When La4MgAl (C2/m) is calculated with r²SCAN, the principal EFG component Vzz at the Mg site is -0.59 ×10²¹ V/m², the electric field gradient asymmetry η at the magnesium nucleus is 1, the magnitude of e²qQ/h at the Mg site is 2.83 MHz, the highest nuclear quadrupole resonance frequency of magnesium is 0.748 MHz, the principal EFG component Vzz at the Al site is 0.44 ×10²¹ V/m² and the electric field gradient asymmetry η at the aluminum nucleus is 0.30.
We ran r²SCAN on AgTi3Se6 (R-3) and found that its Ag 4d projected DOS at the Fermi level (states/eV per Ag atom) is 0.052, its Ti 3d projected DOS at the Fermi level (states/eV per Ti atom) is 1.21 and its Se 4p projected DOS at the Fermi level (states/eV per Se atom) is 0.10.